Task: estimate the rev-vdW-DF2 result for the band of the Si-O stretch of O bonded to Mo and Si (mixed with the Mo-O stretch of O bonded to Mo and Si; one mode per cell) at the reacting site before the step O-MoCl3(OH)* + H2O → O-MoCl2(OH)2* + HCl (earlier: MoCl5 binds at O-H and loses Cl as HCl, then H2O replaces the grafted group's Cl with OH, releasing HCl) on SiO2(101) (α-cristobalite, 4.9 single silanols/nm²) (A_cell = 1.6 nm²) (remark: not checked against measurements).
Answer: infrared band strength per cell for out-of-plane polarisation 370 km/mol